DFT results

With HSE06, we obtain for the Ga vacancy adjacent to the H interstitial in beta-gallium sesquioxide (C2/m, monoclinic) (ground-state structure at each charge state q) (remark: not checked against measurements) a relaxation volume in charge state -1 with the Fermi level at the valence band maximum of -2.6 Å³ and a charge-state -1 relaxation volume, Fermi level pinned to the conduction band edge of -10.0 Å³.
Calculations on one extra Rh atom in 7% F fluorosilicate glass (SiOF) (lowest-energy site per supercell, averaged over supercells) with r2SCAN (remark: not checked against measurements; the glass is a bond-switching model; inside a band) yield a (3+/2+) thermodynamic transition level above the valence band edge of -1.64 eV.
Calculations on the gas-phase ion-pair formation e⁻ + Hf(NEtMe)4 → Hf(NEtMe)3⁺ (rearranged) + NEtMe⁻ + e⁻ with r²SCAN-D4//ωB97X-D3(BJ) (remark: not checked against measurements) yield an Eth (thermochemical, 0 K) of 8.13 eV.
Calculations on the dissociation of an adsorbed C6 chain into CCCC* and C2* on the Al-terminated Al3Ta(110) surface (chain-C6: a chain of bare carbon atoms) with rev-vdW-DF2 (remark: this method missed its lab check) yield an activation energy (Ea) relative to the adsorbed reactant state of 0.98 eV.
With ωB97M-V without VV10//ωB97X-D3(BJ), we obtain for gaseous Me2CO (name: acetone) an electric dipole moment of 3.06 D and an isotropic static electronic polarizability of 6.26 Å³.
Calculations on the GaAs(110)-supported Co_3 cluster (bare support) (minimum-energy geometry found, adsorbate–surface reaction allowed) with r²SCAN+rVV10 (remark: this method missed its lab check; an atom lies within the surface; it reacts with the surface, and a lower structure may well be missing; its magnetic state differs between methods; the reference is hcp Co, though this method puts fcc lower) yield a formation energy per atom with respect to bulk metal of 1.29 eV.
Calculations on an unsupported (10-10) film with a thickness of 1.12 nm, made of hexagonal molybdenum monophosphide (P-6m2, hexagonal) (asymmetric slab of 8 atomic layers, ordered F adlayer of 9.7 atoms/nm² on the P-terminated top surface, T = 300 K, transport along [1-210]) with RPBE on rescaled r²SCAN geometries (remark: not checked against measurements) yield a ballistic-limit G/W of 7.85 G₀/nm, a Sharvin conductance per unit area of 0.539 ×10¹⁵ S/m², a ballistic conductance per area normalized to the bulk value of 0.892, a conductivity relative to bulk at the same constant relaxation time of 0.626 and a fraction of the adsorbate-free film's ballistic conductance along the same lattice direction of 0.962.
With optB88-vdW//r²SCAN+rVV10, we obtain for the reaction N-H* + SiMe2(NMe2)2 → N-SiMe2(NMe2)* + HNMe2 (SiMe2(NMe2)2 = bis(dimethylamino)dimethylsilane) on a-Si3N4 with an areal density of 4.3 per nm² for NH2 and 4.3 per nm² for NH (1.16 nm² supercell) (remark: r2SCAN+rVV10 missed its lab check on barriers; its edge-sharing tetrahedra may be unusually reactive; one patch of a glass that a learned potential made; the slab has a lower form) an activation barrier from the adsorbed state of 1.43 eV and a saddle-point energy relative to the isolated reactants of 0.50 eV.
With PBE0-D3(BJ), we obtain for the gas-phase reaction AsMe2(OH) → AsMe2 + OH an As-O bond distance to the departing ligand in the reactant complex of 1.810 Å, a sum of Wiberg-Mayer bond orders to the leaving ligand of 0.81, an inverse compliance constant of the breaking bond of 334 N/m, a Bader charge of the leaving ligand in the reactant of -0.61 e and an electronic bond dissociation energy without fragment relaxation of 355 kJ mol⁻¹.
With transition-state theory with Eckart tunneling on PW6B95-D3(BJ)//ωB97X-D3(BJ), we obtain for the gas-phase silylation CrO2Cl2 + SiH4 → CrO2(SiH3)Cl + HCl (remark: not checked against measurements; a lower saddle may exist) a log₁₀ of the rate coefficient in cm³ molecule⁻¹ s⁻¹ at 100 °C in the high-pressure limit of -34.9, a log₁₀ of the rate coefficient in cm³ molecule⁻¹ s⁻¹ at 200 °C in the high-pressure limit of -30.3, a log₁₀ of the rate coefficient in cm³ molecule⁻¹ s⁻¹ at 300 °C in the high-pressure limit of -27.2 and a log₁₀ of the rate coefficient in cm³ molecule⁻¹ s⁻¹ at 400 °C in the high-pressure limit of -25.0.
Calculations on Ga on Si's site next to N on O's site in alpha-quartz SiO2 (P3221) (charge 0, spin 1, about C1 symmetry, nucleus: Ga with 3 O at 1.76 to 1.77 Å and 1 N at 2.00 Å, part of the defect, 2.0 Å from the atom with the most spin) with HSE06 (remark: the isotropic part lacks core polarization) yield a ⁶⁹Ga isotropic hyperfine coupling of -45.5 MHz and a ⁶⁹Ga anisotropic hyperfine parameter b (A∥ = a + 2b) of 1.11 MHz.
With LDA, we obtain for rock salt AlN with Be on 6.25% of the cation sites and compensating vacancies on 2.08% of the N sites (stress-free, one quasi-random Al45Be3N47 cell) (remark: not checked against measurements) a unit-cell parameter a of 4.004 Å.